Calculated properties

DFT-HSE06 predicts that the (010) surface of Cd3SSeTe (Cc) (3.8 Å film) has an electron affinity of 3.39 eV.
DFT-r2SCAN predicts that the point defect H_F in Ag2 Ba1 F2 Sr1 Te2 (P4mm, No. 99) (1-in-8 replacement) has a lattice constant a of 4.444 Å, a lattice constant c of 9.682 Å, a mean distance from the doped site to its 4 nearest neighbours of 2.621 Å and a change in volume per atom of -0.119 %.
BEEF-vdW predicts that Ti2MnRh2CuGa2 (P-4m2) has a density of states within about 0.4 eV of the Fermi level of 0.430 states/eV per atom.
DFT-PBEsol predicts that CmCl3(0001) surface (P6_3/m, No. 176) (6.2 Å thick layer) has a surface energy of 0.44 J/m².
MS2 predicts that the point defect V_Ge[0] (next to 1 C) in C3 Ge4 Si3 (Cm, No. 8) (30-atom cell, μi = μi(pure element)) (remark: doubtful: it includes the strain energy of another functional's geometry) has a formation energy of 0.52 eV.
DFT-r2SCAN predicts that In2 La1 Pd1(001) surface (Cmcm, No. 63) (18.7 Å thick layer) has a mean distance to the nearest neighbour of 2.871 Å, a distance between the film's outermost nuclei of 17.71 Å and a shortest distance between two atoms of 2.762 Å.
SG4 predicts that the point defect Pb_Al (site 1 of 3) in Al3 Au1 Ni4 (P4/mmm, No. 123) (1-in-12 replacement) has a density of states within about 0.4 eV of the Fermi level of 0.492 states/eV per atom.
r2SCAN+SOC gives the point defect V_Sn[0] (site 1 of 3) in La1 Sn6 Ta6 (P6/mmm, No. 191) (calculated in a cell of 26 atoms) a density of states within about 0.4 eV of the Fermi level of 0.519 states/eV per atom.
r2SCAN-L predicts that the point defect Ti_Ta in 1T-TaS2 (1-in-9 replacement) (remark: doubtful: it includes the strain energy of another functional's geometry) has a substitution energy of -1.11 eV.
PET-MAD-S 1.6 (machine-learned potential) gives As substituting for N in Zr3GaN2 (P63/mmc) (1 in 12) a substitution energy of 3.79 eV.
r2SCAN+SOC gives Al1 Au1 Ca1(100) surface (P4/nmm, No. 129) (15.0 Å thick layer) (remark: doubtful) a density of states within about 0.2 eV of the Fermi level of 0.529 states/eV per atom.
DFT-HSE06 gives Br1 O4 Rb1(100) surface (Pnma, No. 62) (14.1 Å thick layer) a mean distance to the nearest neighbour of 1.836 Å, a distance between the film's outermost nuclei of 13.49 Å and a shortest distance between two atoms of 1.603 Å.
r2SCAN+SOC gives Sc4SSe5 (C2/m) (remark: doubtful: the average over energy may be far from the value at the Fermi level itself, and can even change the other way) a density of states within about 0.4 eV of the Fermi level of 0.111 states/eV per atom.
DFT-r2SCAN predicts that C4 Fe2 Lu1 Mn2 Sc1 (C2, No. 5) has a formation energy of -0.24 eV per atom.
DFT-r2SCAN gives Hf2CoNi3Si4 (P-4m2) a density of states within about 0.4 eV of the Fermi level of 0.471 states/eV per atom, a spin polarisation near the Fermi level of 5.54 %, a shear modulus (Hill average) of 93.72 GPa, a Young's modulus (Hill average) of 241.2 GPa, an elastic constant C11 of 283.1 GPa and an elastic constant C12 of 114.5 GPa.
HSE12 gives Cd3 Mg1 S6 Zn2(10-10) surface (P31m, No. 157) (12.0 Å thick layer) an ionization potential of 7.02 eV.
DFT-PBEsol gives Fe4 Zn3(101) surface (I4/mmm, No. 139) (8.6 Å thick layer) a mean distance to the nearest neighbour of 2.394 Å, a distance between the film's outermost nuclei of 7.979 Å and a shortest distance between two atoms of 2.257 Å.
HISS predicts that Co1 Ge4 Mo1(010) surface (Pmc2_1, No. 26) (16.1 Å thick layer) has a density of states within about 0.2 eV of the Fermi level of 0.431 states/eV per atom.
DFT-HSE06 predicts that the point defect Ga_In in In1 Mg2 Rh4 Ti1 (P4/mmm, No. 123) (1-in-4 replacement) has a substitution energy of -0.55 eV.
DFT-r2SCAN gives Ir substituting for Co (next to 10 Co and 2 W) in WCo8 (I4/mmm) (1 in 24) a density of states within about 0.4 eV of the Fermi level of 0.999 states/eV per atom, a spin polarisation near the Fermi level of -42.43 %, a net spin moment of the cell of 36.93 μB and a largest spin moment on one atom of 1.803 μB.
GAM gives CsMgBr3 (P63/mmc) a computed widest gap near the Fermi level of 3.751 eV and a computed gap between filled and empty levels of 3.751 eV.
HSE06+D3 gives As1 Se2 (C2/m, No. 12) a computed smallest direct gap of 1.307 eV.
DFT-PBEsol predicts that Cs1 P2 Rb1 Zn2 (P-3m1, No. 164) (remark: without LO-TO splitting) has a highest zone-center phonon frequency of 317 cm⁻¹.
SevenNet-0 (machine-learned potential) predicts that the point defect V_Cd[0] in Cd1 P1 Pd5 (P4/mmm, No. 123) (28-atom cell, μi = μi(pure element)) has a formation energy of 2.23 eV.
OFR2 gives the point defect In_Pd in MnP-type PdSi (Pnma, No. 62) (1-in-16 replacement) (remark: doubtful: it includes the strain energy of another functional's geometry) a substitution energy of 3.02 eV.
DFT-r2SCAN gives the point defect V_Mo[0] (site 2 of 5) in Mo11 W1 (Immm, No. 71) (tungsten-rich, 24 atoms/cell) a formation energy of 3.39 eV.
r2SCAN+D3(BJ) predicts that the (100) surface of LaIr2Al2 (P4/nmm) (6.4 Å film) has a computed band gap of 0.00 eV.
DFT-HSE06 predicts that Cl5 Cs2 Tl3(010) surface (C2/m, No. 12) (9.1 Å thick layer) has a computed band gap of 4.54 eV.
mTASK gives dittmarite-type KH2MnPO5(100) surface (11.3 Å thick layer) (remark: not the ground state) a largest spin moment on one atom of 4.694 μB.
rSCAN gives ordered AlAs0.5Sb0.5 (Fdd2, No. 43) (remark: doubtful) a mean electron effective mass of 0.33 electron masses.
vdW-DF-C09 gives Ba substituting for La (8-fold site) in La4CuO7 (C2/m) (1 in 12) a density of states within about 0.4 eV of the Fermi level of 0.134 states/eV per atom.
DFT-r2SCAN predicts that β-MoGe2(100) surface (4.9 Å thick layer) has a density of states within about 0.2 eV of the Fermi level of 0.508 states/eV per atom.